Simulation summary

Na10CuAgAs4 in #10 / WC (remark: doubtful: it includes the strain energy of another functional's geometry) / ΔH$_{mix}$ relative to Na$_5$AgAs$_2$ (R$\bar{3}$m) and Na$_5$CuAs$_2$ (R$\bar{3}$m) 1.032 meV per atom